{"compound": "Pt2NiZn", "space_group": "Pmmm, #47", "system": "↑↓↑↓ spin stacking of (010) planes", "method": "GGA-PBEsol", "volume [Å³ per atom]": 13.4}
{"compound": "C3H20N4S10", "space_group": "Fmm2, #42", "method": "PBEsol+D3(BJ)", "remark": "doubtful: it includes the strain energy of another functional's geometry", "formation energy [eV per atom]": -0.27}
{"compound": "Cs2RhI5", "space_group": "P4/mmm, #123", "method": "AM05", "remark": "doubtful: it includes the strain energy of another functional's geometry", "formation energy [eV per atom]": -0.92}
{"compound": "PdPtSn2S6", "space_group": "Cm, #8", "method": "r2SCAN+rVV10", "formation energy [eV per atom]": -0.48}
{"compound": "Ti2CoAl4", "space_group": "Cm, #8", "method": "r2SCAN+rVV10", "remark": "doubtful: it includes the strain energy of another functional's geometry", "formation energy [eV per atom]": -0.29}
{"compound": "Ga2STe2", "space_group": "Imm2, #44", "system": "(100) plane strained biaxially by +1.5%, remaining dimensions unchanged", "method": "GGA-PBEsol", "hole mass (harmonic mean over directions) [m_e]": 0.362, "energy relative to the unstrained cell [meV/atom]": 2.392, "mean in-plane stress, positive in tension [GPa]": 1.019}
{"compound": "FeGaSi", "space_group": "C2/m, #12", "method": "AM05", "density of states within about 0.2 eV of the Fermi level [states/eV per atom]": 0.695, "spin polarisation near the Fermi level [%]": -22.20, "largest spin moment on one atom [μB]": 0.338}
{"compound": "Cd2Zn2Se3Te", "space_group": "C2, #5", "system": "+1% biaxial strain parallel to (001)", "method": "evGW0@r2SCAN", "calculated smallest direct gap [eV]": 1.736}
{"compound": "Ag2NiSn", "space_group": "P3m1, #156", "method": "PET-OMat-S (machine-learned potential)", "remark": "without LO-TO splitting", "highest zone-center phonon frequency [cm⁻¹]": 222}
{"compound": "Cr2Se2ClI", "space_group": "Pmm2, #25", "method": "LDA+U", "net magnetic moment [μB per atom]": 1.01}
{"compound": "cesium hexafluorobromate", "space_group": "R-3m, #166", "system": "-1.5% strain applied along the [0001] axis", "method": "DD-PBE0", "calculated band gap [eV]": 7.63}
{"compound": "Co2FeSi", "space_group": "Fm-3m, #225", "method": "HSE", "density of states within about 0.2 eV of the Fermi level [states/eV per atom]": 0.115, "spin polarisation near the Fermi level [%]": 100, "shear modulus (Hill average) [GPa]": 127.5, "Young's modulus (Hill average) [GPa]": 320.1, "elastic constant C11 [GPa]": 341.9, "elastic constant C12 [GPa]": 156.7}
{"compound": "ZrNiCuIn", "space_group": "F-43m, #216", "method": "HSE", "density of states within about 0.2 eV of the Fermi level [states/eV per atom]": 0.263, "mean Fermi velocity [10⁵ m/s]": 5.940}
{"compound": "Ca3SeTe2", "space_group": "P-3m1, #164", "method": "r²SCAN", "mean electron effective mass [electron masses]": 0.38}
{"compound": "FeSn4", "space_group": "P4/mcc, #124", "method": "HSE03", "density of states within about 0.4 eV of the Fermi level [states/eV per atom]": 0.257, "shear modulus (Hill average) [GPa]": 50.52, "Young's modulus (Hill average) [GPa]": 121.1, "elastic constant C11 [GPa]": 183.2, "elastic constant C12 [GPa]": 9.24, "elastic constant C13 [GPa]": 18.89}
{"compound": "BiGaTeO6", "space_group": "P312", "method": "GGA-PBEsol", "elastic constant C13 [GPa]": 95.61, "elastic constant C33 [GPa]": 177.4, "elastic constant C44 [GPa]": 73.03, "Poisson's ratio (Hill average)": 0.306, "longitudinal speed of sound in a polycrystal [km/s]": 5.662, "transverse speed of sound in a polycrystal [km/s]": 2.996}
{"compound": "Ca4Hf3O10", "space_group": "I4/mmm, #139", "method": "r²SCAN", "mean electron effective mass [electron masses]": 0.54}
{"compound": "TaCr3S8", "space_group": "R-3m, #166", "system": "↑↑↓ spin order", "method": "r²SCAN", "density of states within about 0.4 eV of the Fermi level [states/eV per atom]": 0.519, "spin polarisation near the Fermi level [%]": 18.96, "largest spin moment on one atom [μB]": 2.520, "energy relative to the parallel start [meV per Cr atom]": 86.52}
{"compound": "holmium polonide", "space_group": "I4/mmm, #139", "system": "+1% biaxial strain parallel to (001)", "method": "HSE", "remark": "doubtful: the cells may be in different spin or electronic states, so their differences needn't come from the stated change", "net magnetic moment [μB per atom]": 0.01}
{"compound": "CdMoF6", "space_group": "R-3, #148", "system": "-1.6% biaxial strain parallel to (0001)", "method": "r2SCAN+rVV10", "net magnetic moment [μB per atom]": 0.25}
{"compound": "BaVAs2O8", "space_group": "C2/m, #12", "method": "r2SCAN-L", "calculated band gap [eV]": 0.38}
{"compound": "Rb2LiAuH6", "space_group": "I4/mmm, #139", "method": "r²SCAN", "bulk modulus [GPa]": 15}
{"compound": "KSc2Cl6", "space_group": "P-31m, #162", "method": "r²SCAN", "volume [Å³ per atom]": 28.6}
{"compound": "Ti6TeS", "space_group": "Amm2", "system": "Amm2 order with 67% unlike pairs", "method": "GGA-PBEsol", "formation energy [eV per atom]": -0.62}
{"compound": "TaTi3C2Si2", "space_group": "Pmm2, #25", "method": "GGA-PBEsol", "formation energy [eV per atom]": -0.36}
{"compound": "HfFeAl5", "space_group": "P4/mmm, #123", "system": "pressure: 10 GPa", "method": "r²SCAN", "density of states within about 0.2 eV of the Fermi level [states/eV per atom]": 0.346}
{"compound": "ScCu5Au4", "space_group": "C2/m, #12", "method": "AM05", "remark": "doubtful: it includes the strain energy of another functional's geometry", "formation energy [eV per atom]": -0.17}
{"compound": "CaHgGe", "space_group": "Pnma", "method": "LDA (VWN)", "remark": "doubtful: it includes the strain energy of another functional's geometry", "energy relative to the P63/mmc structure [meV/atom]": -23.15}
{"compound": "Ba2Ca2Zn2AsPBi2", "space_group": "Cm, #8", "system": "pressure: 3 GPa", "method": "r²SCAN", "volume [Å³ per atom]": 27.7}
{"compound": "In4NSb3", "space_group": "R3m", "system": "at 4.5 GPa", "method": "GAM", "density of states within about 0.2 eV of the Fermi level [states/eV per atom]": 0.178}
{"compound": "HgSnBi2", "space_group": "Fm-3m, #225", "system": "pressure: 3 GPa", "method": "r²SCAN", "lattice constant a [Å]": 7.592, "density [g/cm³]": 11.19, "mean distance to the nearest neighbour [Å]": 3.287, "shortest distance from Sn to its first shell of neighbours [Å]": 3.287, "longest distance from Sn to its first shell of neighbours [Å]": 3.287, "change in volume [%]": -5.038}
{"compound": "Fe5Co2Pd", "space_group": "R3m, #160", "method": "GGA-PBEsol", "formation energy [eV per atom]": 0.08}